DFT results

## hexagonal lanthanum oxysulfide (11-20) surface, 8.0 Å slab
PBE+D3(BJ) results
valence band maximum below the vacuum level: 4.19 eV